[HSE06 on r2SCAN geometries] SiC (No. 186), H_i at the (0001) single Shockley SF (4,2), 6H stacking, Zhdanov indices ordered towards the Si face, total charge +1 e (remark: not checked against measurements): segregation energy (on the lowest site near the fault's middle, negative if bound, from the side of the polar fault on which the guest's energy is lower) = 0.000 eV
[r2SCAN ΔSCF on r2SCAN+rVV10 geometries] bare alpha-Al2O3 (1-102), surface Al atom (bonded to 5 O, and to O of the adsorbate; 0.2 Å below the adsorbate-free surface's top heavy atom; Al-O 1.78 to 2.03 Å, Al-adsorbate O 1.81 Å) beside reacted acetylacetone (enol) (split into C5H7O2 (on Al) and H (on O)), coverage = 0.82/nm2 (remark: its calibration, in a metal, may not carry over; other products may be lower): core-level Al 2p3/2 binding energy (from the vacuum level of the adsorbate-free surface, calibrated to one measured line) = 79.49 eV
[r2SCAN-D4//ωB97X-D3(BJ)] reactant complex of the gas-phase abstraction Rh(Me-amd)(CO)2 + NH2 → Rh(CH3NC(CH3)NCH2)(CO)2 + NH3, doublet; Me-amd: N,N'-dimethylacetamidinate (remark: not checked against measurements): enthalpy at 298 K relative to the separated reactants = -40.0 kJ/mol
[DFT (r2SCAN)] a Si dangling bond (backed by two Si and one O) near the interface of HfO2 on Si(001), 0.4 Å into the Si from interface 1, the upper (001) face of Si against HfO2, total charge 0, reaction: Si-H + HF → Si-F + H2 (remark: one path at one site in one model; only H's modes are counted; not checked against measurements): zero-point correction to the forward barrier (with hydrogen) = -0.098 eV, zero-point correction to the forward barrier (with deuterium) = -0.069 eV, zero-point correction to the reverse barrier (with hydrogen) = 0.016 eV, zero-point correction to the reverse barrier (with deuterium) = 0.011 eV, zero-point correction to the reaction energy (with hydrogen) = -0.114 eV, zero-point correction to the reaction energy (with deuterium) = -0.080 eV